{"formula": "Mg3CdHfO6", "sg": "R3m", "xc": "r2SCAN", "formation energy per atom [eV/atom]": -2.50}
{"formula": "Ba2SrCaTe4", "sg": "P2/m", "xc": "r2SCAN", "formation energy per atom [eV/atom]": -2.03}
{"formula": "Pd12Ag3Sn", "sg": "P4/mmm, No. 123", "xc": "r2SCAN", "formation energy per atom [eV/atom]": -0.14}
{"formula": "CoNiAg2", "sg": "P-6m2, No. 187", "xc": "LDA", "remark": "doubtful: it includes the strain energy of another functional's geometry", "formation energy per atom [eV/atom]": 0.43}
{"formula": "PuSi2", "sg": "P6/mmm", "xc": "MACE-MPA-0 (machine-learned potential)", "remark": "not the ground state", "formation energy per atom [eV/atom]": -0.56}
{"formula": "stishovite (silicon dioxide)", "xc": "PBEsol", "formation energy per atom [eV/atom]": -2.73, "experimental value": "formation enthalpy = -874.4 kJ/mol (stishovite, 298 K)"}
{"formula": "Pb3SiO5", "sg": "I4/mcm", "xc": "rSCAN", "remark": "doubtful: it includes the strain energy of another functional's geometry", "formation energy per atom [eV/atom]": -1.85}
{"formula": "ordered Cd0.625Hg0.375S", "sg": "P3m1, No. 156", "xc": "r2SCAN", "formation energy per atom [eV/atom]": -0.57}